DFT results

At the DFT-HSE06 level, CdZnSr4O6 in C2/m, no. 12 (remark: doubtful: it includes the strain energy of another functional's geometry) shows a ΔH_mix relative to Sr2ZnO3 (Immm) and Sr2CdO3 (Immm) of -2.389 meV per atom.